formula; case; functional; remark; intrinsic coercive field from the maximum slope of the switching path, forward [MV/cm]; intrinsic coercive field from max. dE/dP along the path, backward switching [MV/cm]
polar orthorhombic (Pca21) ZrO2 with Lu on 6.25% of the cation sites and compensating vacancies on 1.56% of the O sites; (111) film at -2% biaxial strain, one quasi-random Zr30Lu2O63 cell, uniform polarization reversal with oxygen crossing the cation planes, through Pbcm; DFT (LDA); "the same calculation in r2SCAN+rVV10 missed its lab check; real films switch at far lower fields"; 15.8; 15.3
Hf0.5Zr0.5O2:(Mg,W) in the polar Pca2₁ phase, on 3.12% and 3.12% of cation sites respectively; stress-free, single Hf15Zr15MgWO64 special quasirandom structure, collective polarization reversal through the nonpolar tetragonal intermediate; DFT (LDA); "the same calculation in r2SCAN+rVV10 missed its lab check; the tetragonal structure is no minimum here, so the path may pass by others; real films switch at far lower fields"; 13.0; 12.8